We ran vdW-DF-C09 on intermetallic Ta<sub>2</sub>MnFe (P4/mmm) (remark: doubtful: it includes the strain energy of another functional's geometry) and found that its formation enthalpy is -0.22 eV per atom.
When gallium aluminum nitride (GaAl<sub>2</sub>N<sub>3</sub>) (Pm) (-0.5% uniaxial deformation along [010]) is calculated with PBE, the volume per atom is 11.0 Å3/atom.
When hafnium tin oxide (HfSnO<sub>4</sub>) (Cmmm) (at 2.5 GPa) is calculated with WC, the volume per atom is 12.2 Å3/atom.
When magnesium zinc oxide (Mg<sub>2</sub>Zn<sub>3</sub>O<sub>5</sub>) (Cm) (ε<sub>biax</sub> = -0.5% in the (001) plane) is calculated with AM05 (remark: doubtful), the m<sub>h</sub>* (harmonic average over directions) is 0.747 mₑ.